Computed values

Task: estimate the HSE06 hybrid DFT result for a Co substitutional on In in cubic indium(III) oxide (charge -1, spin 3/2, on the In site with 6 O at a mean 2.19 Å, about C2 symmetry, nucleus: In with 6 O at 2.15 to 2.21 Å, 3.33 Å from the atom with the most spin, mean of 2 alike) (remark: the isotropic part lacks core polarization).
Answer: ¹¹⁵In isotropic hyperfine constant -6.91 MHz and anisotropic ¹¹⁵In hyperfine interaction constant b (A∥ = a + 2b) 0.33 MHz